Relaxed structures from a DFT study of SiH3N(CH3)2 adsorbed on Si-terminated CoSi2(111) precovered with 5.4 Co per nm²

They can include metastable forms and reference structures, such as a clean host or a free molecule. Learned potentials proposed many of the starting structures, and made any amorphous part.

A slab (C2Co42H9NSi73), relaxed in rev-vdW-DF2 with the first 54 atoms held:
127
Lattice="11.3475 0 0 -5.6737 9.8272 0 0 0 27.5" pbc="T T F"
Si 0 2.184 6
Si 3.783 2.184 6
Si 7.565 2.184 6
Si -1.891 5.46 6
Si 1.891 5.46 6
Si 5.674 5.46 6
Si -3.782 8.735 6
Si 0 8.735 6
Si 3.783 8.735 6
Co 1.891 1.092 6.772
Co 5.674 1.092 6.772
Co 9.456 1.092 6.772
Co 0 4.368 6.772
Co 3.783 4.368 6.772
Co 7.565 4.368 6.772
Co -1.891 7.643 6.772
Co 1.891 7.643 6.772
Co 5.674 7.643 6.772
Si 0 0 7.544
Si 3.783 0 7.544
Si 7.565 0 7.544
Si -1.891 3.276 7.544
Si 1.891 3.276 7.544
Si 5.674 3.276 7.544
Si -3.783 6.552 7.544
Si 0 6.552 7.544
Si 3.783 6.552 7.544
Si 1.891 1.092 9.088
Si 5.674 1.092 9.088
Si 9.456 1.092 9.088
Si 0 4.368 9.088
Si 3.783 4.368 9.088
Si 7.565 4.368 9.088
Si -1.891 7.643 9.088
Si 1.891 7.643 9.088
Si 5.674 7.643 9.088
Co 0 0 9.861
Co 3.783 0 9.861
Co 7.565 0 9.861
Co -1.891 3.276 9.861
Co 1.891 3.276 9.861
Co 5.674 3.276 9.861
Co -3.783 6.552 9.861
Co 0 6.552 9.861
Co 3.783 6.552 9.861
Si 0 2.184 10.633
Si 3.783 2.184 10.633
Si 7.565 2.184 10.633
Si -1.891 5.46 10.633
Si 1.891 5.46 10.633
Si 5.674 5.46 10.633
Si -3.782 8.735 10.633
Si 0 8.735 10.633
Si 3.783 8.735 10.633
Si 1.909 3.249 12.173
Si -1.876 3.267 12.188
Si 5.706 3.268 12.194
Si -3.759 6.528 12.189
Si 0.015 6.534 12.178
Si 3.812 6.535 12.181
Si -5.648 9.816 12.17
Si -1.882 9.819 12.173
Si 1.914 9.823 12.18
Co 0.009 2.171 12.949
Co 3.804 2.174 12.949
Co 1.911 5.428 12.926
Co -3.769 8.716 12.947
Co 0.004 8.733 12.925
Co 3.813 8.731 12.938
Co 7.588 2.172 12.968
Co -1.871 5.449 12.97
Co 5.696 5.452 12.968
Si 1.904 1.078 13.721
Si 1.902 7.631 13.685
Si 5.696 1.096 13.754
Si 9.465 1.091 13.769
Si 0.004 4.357 13.759
Si 3.817 4.355 13.754
Si 7.582 4.358 13.774
Si -1.88 7.625 13.757
Si 5.696 7.624 13.766
Si 0.03 2.188 15.198
Si 3.774 2.157 15.203
Si 1.917 5.473 15.15
Si -3.747 8.724 15.197
Si 0.043 8.715 15.15
Si 3.769 8.701 15.164
Si 7.597 2.165 15.291
Si -1.856 5.455 15.293
Si 5.696 5.457 15.293
Co 1.902 1.073 16.015
Co 1.896 7.623 15.979
Co 5.687 1.087 16.079
Co 9.502 1.07 16.111
Co 3.805 4.345 16.08
Co 0.035 4.352 16.093
Co 7.599 4.359 16.101
Co -1.866 7.643 16.087
Co 5.698 7.653 16.108
Si 7.573 0.071 16.84
Si -1.877 3.276 16.835
Si 5.73 3.287 16.822
Si -3.756 6.526 16.833
Si 3.868 6.489 16.837
Si -0.052 6.498 16.885
Si -1.859 9.808 16.949
Si 1.913 3.275 16.95
Si 5.601 9.754 17.093
Co 1.915 5.504 17.374
Co 0.069 8.698 17.374
Co 3.688 8.658 17.396
Co 0.074 2.094 17.539
Co 3.824 2.181 17.529
Co -3.795 8.803 17.539
Si 1.448 0.813 18.941
H 0.382 2.407 19
H -3.409 8.939 19.013
N 3.03 1.725 19.366
H 2.072 3.616 19.655
H -1.484 9.777 19.655
C 3.963 0.89 20.172
C 2.778 2.952 20.171
H 0.895 0.504 20.306
H 4.903 1.443 20.324
H 3.726 3.491 20.315
H 3.52 0.658 21.157
H 2.361 2.686 21.159

A slab (C2Co42H9NSi73), relaxed in rev-vdW-DF2 with the first 54 atoms held:
127
Lattice="11.3475 0 0 -5.6737 9.8272 0 0 0 27.5" pbc="T T F"
Si 0 2.184 6
Si 3.783 2.184 6
Si 7.565 2.184 6
Si -1.891 5.46 6
Si 1.891 5.46 6
Si 5.674 5.46 6
Si -3.782 8.735 6
Si 0 8.735 6
Si 3.783 8.735 6
Co 1.891 1.092 6.772
Co 5.674 1.092 6.772
Co 9.456 1.092 6.772
Co 0 4.368 6.772
Co 3.783 4.368 6.772
Co 7.565 4.368 6.772
Co -1.891 7.643 6.772
Co 1.891 7.643 6.772
Co 5.674 7.643 6.772
Si 0 0 7.544
Si 3.783 0 7.544
Si 7.565 0 7.544
Si -1.891 3.276 7.544
Si 1.891 3.276 7.544
Si 5.674 3.276 7.544
Si -3.783 6.552 7.544
Si 0 6.552 7.544
Si 3.783 6.552 7.544
Si 1.891 1.092 9.088
Si 5.674 1.092 9.088
Si 9.456 1.092 9.088
Si 0 4.368 9.088
Si 3.783 4.368 9.088
Si 7.565 4.368 9.088
Si -1.891 7.643 9.088
Si 1.891 7.643 9.088
Si 5.674 7.643 9.088
Co 0 0 9.861
Co 3.783 0 9.861
Co 7.565 0 9.861
Co -1.891 3.276 9.861
Co 1.891 3.276 9.861
Co 5.674 3.276 9.861
Co -3.783 6.552 9.861
Co 0 6.552 9.861
Co 3.783 6.552 9.861
Si 0 2.184 10.633
Si 3.783 2.184 10.633
Si 7.565 2.184 10.633
Si -1.891 5.46 10.633
Si 1.891 5.46 10.633
Si 5.674 5.46 10.633
Si -3.782 8.735 10.633
Si 0 8.735 10.633
Si 3.783 8.735 10.633
Si -1.872 3.264 12.191
Si 1.913 3.253 12.168
Si 5.694 3.262 12.193
Si -3.76 6.541 12.193
Si 0.017 6.539 12.176
Si 3.813 6.534 12.171
Si -5.643 9.82 12.168
Si -1.88 9.821 12.173
Si 1.911 9.819 12.176
Co 1.913 5.429 12.927
Co -0.004 8.737 12.933
Co 3.82 8.732 12.927
Co 0.026 2.169 12.959
Co 3.792 2.167 12.962
Co 7.583 2.172 12.963
Co -1.872 5.449 12.963
Co 5.695 5.447 12.965
Co -3.764 8.736 12.962
Si 7.584 4.357 13.739
Si 1.907 7.635 13.678
Si 1.908 1.082 13.778
Si 5.696 1.089 13.758
Si 9.463 1.087 13.751
Si 0.008 4.365 13.751
Si 3.808 4.361 13.752
Si -1.877 7.626 13.758
Si 5.692 7.625 13.752
Si 0.048 2.156 15.186
Si 3.761 2.157 15.198
Si 1.899 5.47 15.165
Si 0.051 8.706 15.175
Si 3.777 8.723 15.165
Si -3.77 8.767 15.198
Si 7.587 2.142 15.278
Si -1.844 5.461 15.278
Si 5.67 5.462 15.274
Co 1.911 7.632 15.961
Co 9.488 1.047 16.079
Co 5.693 1.052 16.089
Co 0.055 4.363 16.079
Co 3.762 4.367 16.082
Co 7.586 4.356 16.052
Co -1.846 7.647 16.089
Co 5.664 7.662 16.082
Co 1.905 1.084 16.153
Si 7.586 0.004 16.778
Si 5.736 3.292 16.773
Si 9.434 3.289 16.773
Si 0.007 6.531 16.779
Si 3.881 6.495 16.838
Si 7.582 6.49 16.773
Si 1.908 3.335 17.245
Si -1.865 9.812 17.165
Si 5.631 9.783 17.246
Co -0.036 2.205 17.377
Co 3.865 2.216 17.395
Co -3.769 8.648 17.395
Co 1.945 5.587 17.503
Co 3.699 8.625 17.503
Co 0.051 8.706 17.511
Si 2.387 7.358 18.92
H 1.612 5.643 18.99
H 3.489 8.887 18.99
N 0.813 8.267 19.339
H 7.437 0.335 19.596
H -0.355 6.498 19.597
C -0.133 7.432 20.126
C 1.064 9.504 20.125
H 5.788 0.213 20.27
H 2.943 7.037 20.283
H -1.072 7.987 20.271
H 0.299 7.191 21.114
H 1.488 9.251 21.114
